DFT results

compound; symmetry; theory; result
monoclinic Ag3RhF6; P21/c, #14; r2SCAN; "avg. Bader vol. (Ag) 18.2 Å³; avg. Bader vol. (Rh) 11.7 Å³; avg. Bader vol. (F) 12.3 Å³"
orthorhombic Ca7RhN6; Ibam, #72; r2SCAN; "avg. Bader vol. (Ca) 13.4 Å³; avg. Bader vol. (Rh) 18.1 Å³; avg. Bader vol. (N) 18.7 Å³"
Ca2Pt3ZnGe4; P-4m2; r2SCAN; "avg. Bader vol. (Ca) 13.7 Å³; avg. Bader vol. (Pt) 25.1 Å³; avg. Bader vol. (Zn) 15.2 Å³; avg. Bader vol. (Ge) 17.6 Å³"
NaInGe; F-43m; r2SCAN; "avg. Bader vol. (Na) 9.0 Å³; avg. Bader vol. (In) 30.4 Å³; avg. Bader vol. (Ge) 32.6 Å³"
LaCoC; P21/c; r2SCAN; "avg. Bader vol. (La) 21.4 Å³; avg. Bader vol. (Co) 13.1 Å³; avg. Bader vol. (C) 12.2 Å³"
SrSnSe3; P21/c; r2SCAN+rVV10; "avg. Bader vol. (Sr) 21.0 Å³; avg. Bader vol. (Sn) 18.1 Å³; avg. Bader vol. (Se) 34.0 Å³"
Ba3CuAu3; Imm2; r2SCAN; "avg. Bader vol. (Ba) 29.7 Å³; avg. Bader vol. (Cu) 21.4 Å³; avg. Bader vol. (Au) 35.3 Å³"
half-Heusler TmAuSn; -; r2SCAN; "avg. Bader vol. (Tm) 16.3 Å³; avg. Bader vol. (Au) 28.3 Å³; avg. Bader vol. (Sn) 27.9 Å³"